r2SCAN on HSE06 geometries run on wurtzite AlN (P63mc), Pt on Al's site, charge -1, spin 1, about Cs symmetry, nucleus: Al with 4 N at 1.85 to 1.90 Å, 3.1 Å from the atom with the most spin, mean of 2 alike (remark: the isotropic part lacks core polarization) finished: a_iso(²⁷Al) = -4.79 MHz, axial part b of the aluminum-27 hyperfine interaction (A∥ = A_iso + 2b) = -0.34 MHz
PBEsol on HSE06 geometries run on sapphire (Al2O3), lanthanum substituting for aluminum neighboring carbon substituting for aluminum, charge +2, spin 1/2, about C1 symmetry, nucleus: Al with 5 O at 1.79 to 1.97 Å, 2.69 Å from the atom with the most spin (remark: the isotropic part lacks core polarization) finished: a_iso(²⁷Al) = -9.67 MHz, axial part b of the aluminum-27 hyperfine interaction (A∥ = A_iso + 2b) = 0.62 MHz